DFT results

With r2SCAN meta-GGA, we obtain for CuAuS4 (space group P2/c) a hole mass (at 15° from the normal to the bc plane) of 0.37 m_e, a hole mass (at 15° from c) of 0.65 m_e and a hole mass (along b) of 0.84 m_e.

With r2SCAN+rVV10, we obtain for C12H14N2 (space group P21) a hole mass (along a) of 2.6 m_e and a hole mass (along b) of 3.4 m_e.

Calculations on Cs2Li3GaO4 (space group Ibam) with r2SCAN meta-GGA yield a hole mass (along b) of 5.7 m_e, a hole mass (along c) of 6.3 m_e and a hole mass (along a) of 6.5 m_e.

Calculations on C11H9BrN4S (space group Pc) with r2SCAN+rVV10 yield a hole mass (along c) of 4.7 m_e and a hole mass (normal to the bc plane) of 46 m_e.

Calculations on MgFeScO4 (space group Imma) with r2SCAN+U yield a hole mass (along b) of 1.4 m_e, a hole mass (along a) of 3.4 m_e and a hole mass (along c) of 20 m_e.

Calculations on PSF3 (space group P2_1/c) with r2SCAN+rVV10 yield a hole mass (at 2° from a) of 4.1 m_e, a hole mass (along b) of 7.7 m_e and a hole mass (at 2° from the normal to the ab plane) of 50 m_e.

With r2SCAN+U, we obtain for SrNiCo2F8 (space group P2/m) a hole mass (at 4° from the normal to the ab plane) of 17 m_e.

With r2SCAN+rVV10, we obtain for PbYGaCl6 (space group P42nm) a hole mass (in the ab plane) of 4.4 m_e and a hole mass (along c) of 1.3 m_e.